Computed values

near-interfacial V_O defect with one H atom added, a-Al2O3 on a-InGaZnO4, 5.1 Å deep in a-Al2O3, measured from interface 1; TASK (remark: one site in one model; shallow levels aren't counted; the passivant doesn't stay bonded at the defect); stable charge with the Fermi level at the VBM of amorphous InGaZnO4: 3 e; stable charge with the Fermi level at the CBM of amorphous InGaZnO4: 1 e
substitutional N on the O site plus added F near the a-SiO2/a-InGaZnO4 heterointerface (interface model 2), 1.5 Å deep in a-InGaZnO4, measured from interface 1; TASK (remark: one site in one model; shallow levels aren't counted; includes a wider rearrangement of the stack); stable charge with the Fermi level at the VBM of amorphous InGaZnO4: 2 e; stable charge with the Fermi level at the CBM of amorphous InGaZnO4: 0.00 e